Calculated properties

- a-SiO2 with a surface OH coverage of 4.1 per nm², reaction O-H* + HfI4 → O-HfI3* + HI at a full inhibitor layer of bis(dimethylamino)dimethylsilane (bound by SiMe2(NMe2)2 + H* → SiC4H12N* + C2H7N; 2.1 per nm²), supercell area 1.45 nm², p_gas = 10 Pa: transition-state theory on r²SCAN+rVV10 (remark: not checked against measurements; one patch of a glass that a learned potential made; the slab has a lower form; with estimated vibrations) Arrhenius activation energy of the reaction from the adsorbed state at 250 °C 0.59 eV, log₁₀ of the Arrhenius prefactor for the surface reaction starting from the adsorbed state, in s⁻¹, at 250 °C 13.1, log10 of the surface reaction rate constant relative to the adsorbed state, k in s⁻¹, T = 250 °C 7.4, common logarithm of the rate coefficient for the reverse process (per second) at 250 °C 10.7, log10 of the reaction probability per impingement at T = 250 °C -4.8